Formula  Case  Functional  Remark  ²⁷Al principal hyperfine constant A_ii (smallest in magnitude) [MHz]  Intermediate-magnitude principal component of A(²⁷Al) [MHz]  Largest-magnitude principal value of the ²⁷Al hyperfine tensor [MHz]
wurtzite AlN  (Zn_Al + C_N) complex, charge -1, spin 1/2, about C3v symmetry, nucleus: Al with 3 N at 1.89 to 1.92 Å and 1 C at 1.91 Å, 1.91 Å from the atom with the most spin, mean of 3 alike  HSE06  the isotropic part lacks core polarization  -22.0  -27.3  -27.9